interstitial O near the interface of SiO2 on the polar faces of Al0.25Ga0.75N, 0.4 Å into the amorphous SiO2 from interface 2, the N face, (000-1), of Al0.25Ga0.75N against SiO2, bonded to 1 N + 1 Si at charge +1, bonded to 1 Al + 1 Ga + 1 Si at charge -2 / r2SCAN (remark: one site in one model; a metastable level in HSE06; the same calculation in HSE06 missed its lab check) / (0/-1) charge transition level above the VBM of Al0.25Ga0.75N 2.75 eV